Relaxed structures from a DFT study of Mn on Al's site in Al4Sb3As (P-43m)

They can include metastable forms and reference structures, such as a clean host or a free molecule. Learned potentials proposed many of the starting structures, and made any amorphous part.

A periodic cell (Al23As6MnSb18, charge +4), relaxed in HSE06:
48
Lattice="-6.0351 -6.0351 6.0351 -6.0351 6.0351 6.0351 -6.0351 0 -12.0703" pbc="T T T"
Sb -9.057 -0.022 -9.026
Al -7.47 1.4 -7.469
As -6.036 -0.011 -6.026
Sb -9.016 3.014 -6.048
As -12.05 6.016 -5.986
Sb -9.176 -3.158 -5.901
Mn -10.683 -4.68 -4.664
Al -13.444 -1.431 -4.647
Al -10.63 1.483 -4.583
Al -7.444 -1.414 -4.54
Al -4.621 1.455 -4.548
Sb -11.911 -3.154 -3.135
Sb -15.072 -0.037 -3.027
Sb -9.066 0.011 -3.043
Sb -3.034 0.004 -2.984
Sb -12.096 3.013 -2.983
Al -10.669 4.627 -1.467
Al -16.632 -1.455 -1.445
Al -10.552 -1.421 -1.413
Al -4.601 -1.441 -1.44
Al -13.494 1.393 -1.434
Al -7.483 1.452 -1.448
Sb -9.045 -3.081 0.025
As -12.037 -0.019 -0.013
As -6.045 0.002 -0.016
Sb -9.03 3.072 -0.045
Al -13.507 -1.395 1.417
Al -7.461 -1.413 1.445
Al -10.571 1.473 1.398
Al -7.49 4.634 1.435
Al -1.489 -1.481 1.483
Al -4.63 1.428 1.465
Sb -15.169 0.151 2.932
Sb -12.102 -2.986 3.031
Sb -6.02 -3.045 3.022
Sb -9.035 0.008 3.005
Sb -12.042 2.98 2.984
Sb -6.056 3.043 3.013
Al -7.461 -4.6 4.608
Al -10.623 -1.404 4.588
Al -4.656 -1.416 4.625
Al -13.455 1.481 4.612
Al -7.503 1.488 4.578
Sb -9.063 -3.042 6.046
As -12.066 0.007 6.035
As -6.033 0.062 6.031
Sb -9.07 3.024 6.032
Al -10.601 1.442 7.468

A periodic cell (Al23As6MnSb18, charge +4), relaxed in HSE06:
48
Lattice="-6.0351 -6.0351 6.0351 -6.0351 6.0351 6.0351 -6.0351 0 -12.0703" pbc="T T T"
Al -7.466 1.407 -7.488
Sb -9.033 3.022 -6.055
Sb -9.05 -3 -5.979
As -12.052 0.021 -6.033
As -6.024 0.011 -6.044
Mn -10.739 -4.713 -4.674
Al -13.463 -1.43 -4.621
Al -10.616 1.454 -4.604
Al -4.604 1.478 -4.608
Al -7.41 -1.405 -4.549
Sb -12.012 -2.984 -2.98
Sb -15.072 -0.029 -2.994
Sb -9.05 0.018 -3.021
Sb -3.06 0.008 -3.049
Sb -12.087 3.001 -3.037
Al -10.679 4.606 -1.472
Al -10.594 -1.38 -1.388
Al -4.575 -1.424 -1.437
Al -13.495 1.437 -1.42
Al -7.441 1.463 -1.434
Sb -9.03 -2.985 0.035
As -12.06 0.036 0.026
As -6.012 0.013 -0.012
Sb -9.066 3.029 -0.031
Al -13.511 -1.398 1.414
Al -7.403 -1.404 1.449
Al -4.582 1.43 1.438
Al -10.616 1.473 1.445
Al -7.493 4.59 1.445
Sb -12.086 -2.989 3.007
Sb -6.021 -3.035 3.04
Sb -9.068 -0.002 3.026
Sb -3.014 -0.032 3.009
Sb -12.047 3.022 3.046
Sb -6.048 2.983 2.973
Sb -15.055 0.064 3.069
Al -7.504 -4.609 4.56
Al -10.634 -1.427 4.623
Al -4.619 -1.431 4.618
Al -7.435 1.445 4.592
Al -4.62 4.556 4.56
Al -13.452 1.475 4.654
As -6.149 5.923 5.926
Sb -9.045 -3.029 6.042
Sb -9.11 2.941 6.005
As -12.081 -0.017 6.069
Al -10.638 1.401 7.493
Al -7.51 4.541 7.451

A periodic cell (Al23As6MnSb18, charge -2, net moment 4 μB), relaxed in HSE06 with forces of up to 0.11 eV/Å left:
48
Lattice="-6.0351 -6.0351 6.0351 -6.0351 6.0351 6.0351 -6.0351 0 -12.0703" pbc="T T T"
Sb -9.034 0.017 -9.062
Al -10.58 -1.449 -7.479
Al -7.471 1.516 -7.501
As -6.03 0.025 -6.059
Sb -9.03 -2.985 -6.019
As -12.061 -0.004 -6.028
Sb -9.052 3.03 -6.026
Mn -10.676 -4.653 -4.655
Al -7.467 -1.43 -4.609
Al -10.616 1.471 -4.589
Al -4.59 1.453 -4.613
Al -13.504 -1.456 -4.545
Sb -12.034 -2.989 -3.002
Sb -6.049 -3.003 -3.008
Sb -15.084 0.007 -2.99
Sb -9.053 -0.001 -3.022
Sb -3.036 0 -3.049
Sb -12.057 3.029 -3.026
Sb -6.023 3.01 -3.014
Al -4.578 -1.45 -1.456
Al -7.487 1.438 -1.452
Al -10.636 -1.426 -1.429
Al -13.518 1.509 -1.433
Al -10.589 4.593 -1.45
Sb -9.043 -3.003 -0.006
As -12.077 0.029 0.022
As -6.029 -0.015 -0.009
Sb -9.054 3.006 0.009
Al -4.566 1.433 1.426
Al -13.522 -1.436 1.486
Al -7.481 -1.444 1.455
Al -10.628 1.457 1.469
Al -7.484 4.581 1.451
Sb -6.031 -3.007 3.034
Sb -15.064 0.015 3.049
Sb -9.046 0.001 3.026
Sb -6.03 2.983 2.99
Al -7.499 -4.607 4.57
Al -10.612 -1.446 4.593
Al -13.509 1.426 4.601
Al -7.467 1.44 4.6
Al -4.611 4.556 4.569
Sb -9.033 -3.007 6.039
Sb -9.078 2.982 6.037
As -6.117 5.959 5.953
As -12.055 -0.014 6.056
Al -10.627 1.429 7.516
Al -7.506 4.558 7.457

A periodic cell (Al23As6MnSb18, charge +4, net moment 2 μB), relaxed in HSE06:
48
Lattice="-6.0351 -6.0351 6.0351 -6.0351 6.0351 6.0351 -6.0351 0 -12.0703" pbc="T T T"
Al -7.464 1.404 -7.488
Sb -9.035 3.017 -6.051
Sb -9.001 -3.011 -5.974
As -12.05 -0.007 -6.027
As -6.032 0.01 -6.027
Mn -10.715 -4.725 -4.698
Al -13.473 -1.449 -4.617
Al -10.618 1.442 -4.586
Al -4.62 1.482 -4.599
Al -7.44 -1.404 -4.546
Sb -12.005 -3.01 -2.98
Sb -15.049 -0.045 -2.991
Sb -9.018 0.025 -3.009
Sb -3.059 0.003 -3.048
Sb -12.086 3.005 -3.036
Al -10.68 4.629 -1.459
Al -10.578 -1.378 -1.415
Al -4.591 -1.398 -1.424
Al -13.507 1.431 -1.433
Al -7.465 1.479 -1.442
Sb -9.033 -3.011 0.023
As -12.044 0.036 0.001
As -6.027 0.025 -0.008
Sb -9.056 3.039 -0.03
Al -13.501 -1.378 1.4
Al -7.416 -1.401 1.448
Al -4.59 1.438 1.439
Al -10.616 1.484 1.436
Al -7.503 4.611 1.45
Sb -6.02 -3.052 3.017
Sb -12.087 -2.978 3.012
Sb -9.055 0.003 3.013
Sb -3.026 -0.032 3.027
Sb -12.047 3.01 3.048
Sb -6.061 2.973 2.982
Sb -15.046 0.066 3.072
Al -7.526 -4.574 4.548
Al -4.619 -1.462 4.616
Al -10.629 -1.416 4.61
Al -7.439 1.434 4.609
Al -4.636 4.572 4.558
Al -13.438 1.46 4.668
As -6.167 5.945 5.914
Sb -9.05 -3.037 6.036
Sb -9.105 2.937 6.015
As -12.059 -0.031 6.077
Al -10.63 1.393 7.503
Al -7.516 4.571 7.454

A periodic cell (Al23As6MnSb18, charge +1, net moment 3 μB), relaxed in DD-RSH-CAM with forces of up to 0.10 eV/Å left:
48
Lattice="-6.0351 -6.0351 6.0351 -6.0351 6.0351 6.0351 -6.0351 0 -12.0703" pbc="T T T"
Sb -9.045 -0.031 -9.037
Al -7.487 1.431 -7.472
Sb -8.972 -2.96 -6.015
As -12.071 0.029 -6.027
As -6.024 0.036 -6.03
Sb -9.056 3.038 -6.049
Mn -10.732 -4.698 -4.71
Al -10.608 1.462 -4.576
Al -4.591 1.492 -4.588
Al -7.429 -1.402 -4.549
Sb -3.067 -0.007 -3.053
Sb -12.045 -2.956 -2.952
Sb -15.069 -0.032 -2.991
Sb -9.033 0.025 -3.01
Sb -12.082 3.035 -3.021
Al -10.562 -1.412 -1.406
Al -4.587 -1.44 -1.439
Al -13.487 1.422 -1.443
Al -7.468 1.469 -1.443
Al -10.663 4.611 -1.445
Sb -9.019 -3.011 0.021
As -12.035 0.023 0.013
As -6.035 0.002 -0.002
Sb -9.044 3.051 -0.025
Al -13.497 -1.433 1.406
Al -7.492 4.601 1.444
Al -7.456 -1.443 1.466
Al -4.586 1.429 1.451
Al -10.591 1.476 1.454
Sb -12.077 -2.979 3.028
Sb -6.038 -3.045 3.037
Sb -9.039 0.001 3.015
Sb -12.046 3.02 3.025
Sb -6.062 2.986 2.973
Sb -15.019 0.032 3.073
Al -7.542 -4.619 4.543
Al -4.624 4.533 4.539
Al -4.635 -1.452 4.614
Al -10.605 -1.438 4.595
Al -13.45 1.474 4.645
Al -7.492 1.456 4.58
As -6.164 5.914 5.919
Sb -9.049 -3.034 6.034
Sb -9.095 2.977 6.024
As -12.045 -0.013 6.062
Al -7.466 -1.451 7.447
Al -10.609 1.427 7.507
Al -7.541 4.53 7.457

A periodic cell (Al23As6MnSb18, net moment 4 μB), relaxed in DD-RSH-CAM with forces of up to 0.11 eV/Å left:
48
Lattice="-6.0351 -6.0351 6.0351 -6.0351 6.0351 6.0351 -6.0351 0 -12.0703" pbc="T T T"
Sb -9.05 -0.017 -9.032
Al -7.522 1.485 -7.461
Al -10.614 -1.48 -7.438
Sb -8.936 -3.025 -6.024
As -12.067 -0.017 -6.011
As -6.048 0.043 -6.038
Sb -9.091 3.044 -6.025
Mn -10.717 -4.663 -4.671
Al -13.503 -1.476 -4.551
Al -7.445 -1.424 -4.578
Al -10.615 1.445 -4.579
Al -4.591 1.478 -4.601
Sb -3.056 -0.005 -3.053
Sb -6.012 -3.002 -3.01
Sb -15.081 -0.011 -3.001
Sb -9.045 -0.005 -3.016
Sb -12.064 3.042 -3.049
Sb -12.071 -3.008 -2.936
Al -13.472 1.45 -1.476
Al -7.482 1.46 -1.462
Al -10.663 4.637 -1.465
Al -10.607 -1.442 -1.429
Al -4.578 -1.444 -1.441
Sb -9.028 -2.998 0.017
As -12.035 0.027 -0.003
As -6.039 0.005 -0.009
Sb -9.053 3.055 -0.036
Al -13.5 -1.427 1.406
Al -4.58 1.425 1.445
Al -10.604 1.478 1.448
Al -7.488 4.589 1.444
Al -7.461 -1.441 1.467
Sb -12.074 -2.989 3.013
Sb -6.034 -3.024 3.043
Sb -9.044 0.011 3.016
Sb -6.052 2.982 2.981
Sb -14.983 0.025 3.073
Al -7.533 -4.609 4.547
Al -4.629 4.557 4.544
Al -10.604 -1.448 4.594
Al -7.474 1.439 4.599
Al -13.452 1.485 4.645
As -6.151 5.936 5.922
Sb -9.042 -3.025 6.042
Sb -9.08 2.983 6.033
As -12.045 -0.01 6.06
Al -10.616 1.44 7.514
Al -7.53 4.561 7.454

A periodic cell (Al23As6MnSb18, charge -1, net moment 5 μB), relaxed in DD-RSH-CAM with forces of up to 0.13 eV/Å left:
48
Lattice="-6.0351 -6.0351 6.0351 -6.0351 6.0351 6.0351 -6.0351 0 -12.0703" pbc="T T T"
Al -10.578 -1.432 -7.485
Al -7.48 1.498 -7.491
As -6.02 0.027 -6.058
Sb -9.008 -2.957 -6.041
As -12.063 -0.003 -6.032
Sb -9.059 3.03 -6.023
Mn -10.672 -4.648 -4.643
Al -7.461 -1.417 -4.609
Al -10.616 1.455 -4.585
Al -4.577 1.458 -4.612
Al -13.514 -1.435 -4.547
Sb -12.068 -2.958 -2.975
Sb -6.049 -3.006 -3.011
Sb -15.092 0.016 -2.992
Sb -9.048 -0.001 -3.015
Sb -3.036 -0.008 -3.048
Sb -12.058 3.029 -3.03
Al -4.584 -1.457 -1.455
Al -7.483 1.452 -1.452
Al -10.638 -1.417 -1.422
Al -13.514 1.497 -1.439
Al -10.593 4.585 -1.447
Sb -9.038 -3 -0.005
As -12.082 0.026 0.026
As -6.032 -0.005 -0.009
Sb -9.059 2.996 0.016
Al -4.57 1.442 1.422
Al -7.485 4.569 1.445
Al -7.475 -1.451 1.457
Al -13.516 -1.448 1.482
Al -10.629 1.452 1.475
Sb -12.048 -3.031 3.018
Sb -6.031 -3.007 3.038
Sb -9.049 -0.004 3.026
Sb -2.999 0.021 2.998
Sb -6.035 2.981 2.988
Sb -15.037 -0.017 3.072
Al -7.505 -4.613 4.559
Al -10.611 -1.458 4.596
Al -13.501 1.434 4.607
Al -7.477 1.442 4.593
Al -4.61 4.555 4.56
As -6.128 5.938 5.938
Sb -9.027 -3.011 6.036
Sb -9.081 2.985 6.033
As -12.055 -0.01 6.057
Al -10.631 1.442 7.512
Al -7.508 4.557 7.456

A periodic cell (Al23As6MnSb18, charge +4), relaxed in DD-RSH-CAM with forces of up to 0.12 eV/Å left:
48
Lattice="-6.0351 -6.0351 6.0351 -6.0351 6.0351 6.0351 -6.0351 0 -12.0703" pbc="T T T"
Sb -9.031 -0.015 -9.036
Al -10.672 -1.451 -7.42
Al -7.495 1.44 -7.436
Sb -9.032 -3.094 -5.978
As -12.061 0.044 -6.029
As -6.039 0.022 -6.024
Sb -9.065 3.033 -6.028
Mn -10.685 -4.735 -4.663
Al -13.429 -1.464 -4.642
Al -7.429 -1.42 -4.58
Al -10.62 1.471 -4.574
Al -4.632 1.491 -4.578
Sb -3.078 -0.016 -3.071
Sb -11.989 -3.085 -3.015
Sb -15.054 -0.031 -2.974
Sb -9.061 -0.022 -3.029
Sb -12.064 3.041 -3.014
Sb -6.086 3.049 -3.011
Al -10.649 4.684 -1.474
Al -10.595 -1.438 -1.401
Al -4.58 -1.433 -1.442
Al -13.423 1.414 -1.442
Al -7.459 1.431 -1.442
As -0.094 -0.032 -0.077
Sb -9.047 3.029 -0.056
Sb -9.032 -3.03 0.039
As -12.03 -0.009 0.014
As -6.037 -0.03 -0.017
Al -1.476 -1.452 1.428
Al -13.553 -1.353 1.436
Al -4.628 1.4 1.441
Al -10.588 1.458 1.421
Al -7.48 4.627 1.426
Al -7.451 -1.425 1.454
Sb -6.014 -3.054 3.032
Sb -9.021 -0.007 3.027
Sb -15.077 0.171 3.042
Sb -12.03 2.996 3.002
Sb -6.061 2.984 2.98
Al -7.53 -4.614 4.541
Al -10.639 -1.403 4.589
Al -7.489 1.47 4.59
Al -4.639 4.596 4.571
Al -13.436 1.507 4.658
Sb -9.076 -3.048 6.038
Sb -9.077 2.983 6.034
As -12.054 -0.003 6.051
Al -10.603 1.414 7.48

A periodic cell (Al23As6MnSb18, charge -2, net moment 4 μB), relaxed in DD-RSH-CAM with forces of up to 0.18 eV/Å left:
48
Lattice="-6.0351 -6.0351 6.0351 -6.0351 6.0351 6.0351 -6.0351 0 -12.0703" pbc="T T T"
Sb -9.033 0.02 -9.066
Al -10.583 -1.441 -7.486
Al -7.479 1.515 -7.492
As -6.027 0.028 -6.06
Sb -9.007 -2.963 -6.041
As -12.062 -0.004 -6.029
Sb -9.056 3.032 -6.022
Mn -10.679 -4.657 -4.658
Al -7.458 -1.422 -4.605
Al -10.617 1.468 -4.589
Al -4.589 1.455 -4.614
Al -13.512 -1.447 -4.547
Sb -3.041 -0.004 -3.054
Sb -12.056 -2.965 -2.979
Sb -6.047 -3.003 -3.007
Sb -15.086 0.011 -2.988
Sb -9.052 0.001 -3.02
Sb -12.053 3.031 -3.031
Sb -6.018 3.007 -3.011
Al -4.579 -1.448 -1.454
Al -7.485 1.438 -1.45
Al -10.633 -1.417 -1.419
Al -13.509 1.509 -1.44
Al -10.59 4.585 -1.44
Sb -9.04 -3.001 -0.004
As -12.078 0.032 0.026
As -6.031 -0.015 -0.009
Sb -9.051 3.001 0.014
Al -4.567 1.432 1.422
Al -7.484 4.582 1.449
Al -13.513 -1.444 1.486
Al -7.48 -1.442 1.456
Al -10.627 1.456 1.471
Sb -6.033 -3.006 3.034
Sb -9.046 0.001 3.026
Sb -6.034 2.978 2.985
Sb -15.041 -0.009 3.072
Al -7.509 -4.609 4.56
Al -10.612 -1.445 4.593
Al -13.5 1.428 4.609
Al -7.469 1.439 4.599
Al -4.613 4.548 4.559
As -6.138 5.939 5.932
Sb -9.033 -3.007 6.038
Sb -9.083 2.978 6.033
As -12.051 -0.016 6.059
Al -10.629 1.429 7.517
Al -7.514 4.55 7.455

A periodic cell (Al23As6MnSb18, charge +4, net moment 2 μB), relaxed in DD-RSH-CAM:
48
Lattice="-6.0351 -6.0351 6.0351 -6.0351 6.0351 6.0351 -6.0351 0 -12.0703" pbc="T T T"
Al -7.475 1.41 -7.479
Sb -8.966 -2.96 -6.023
As -12.047 -0.012 -6.009
As -6.023 0.03 -6.021
Sb -9.056 3.016 -6.046
Mn -10.729 -4.729 -4.714
Al -13.486 -1.449 -4.606
Al -7.424 -1.396 -4.554
Al -10.616 1.44 -4.575
Al -4.611 1.505 -4.605
Sb -3.073 0.003 -3.067
Sb -15.06 -0.043 -2.977
Sb -9.012 0.02 -3.009
Sb -12.084 3.013 -3.04
Sb -12.044 -2.97 -2.938
Al -7.452 1.477 -1.451
Al -10.582 -1.368 -1.402
Al -4.579 -1.405 -1.432
Al -13.506 1.434 -1.442
Al -10.684 4.629 -1.449
Sb -9.025 -2.987 0.028
As -12.053 0.044 0.004
As -6.016 0.019 -0.022
Sb -9.046 3.022 -0.022
Al -13.504 -1.389 1.393
Al -7.404 -1.394 1.444
Al -4.582 1.426 1.421
Al -10.631 1.479 1.44
Al -7.495 4.615 1.454
Sb -12.077 -2.963 3.018
Sb -6.02 -3.046 3.017
Sb -9.058 -0.002 3.005
Sb -3.019 -0.024 3.018
Sb -6.071 2.935 2.964
Sb -15.008 0.022 3.115
Sb -12.048 3.011 3.051
Al -7.529 -4.579 4.537
Al -4.646 4.554 4.542
Al -10.63 -1.417 4.628
Al -4.624 -1.448 4.61
Al -7.437 1.42 4.629
Al -13.434 1.466 4.686
As -6.209 5.895 5.869
Sb -9.038 -3.034 6.036
Sb -9.115 2.922 6
As -12.048 -0.023 6.094
Al -7.53 4.559 7.447
Al -10.619 1.4 7.519
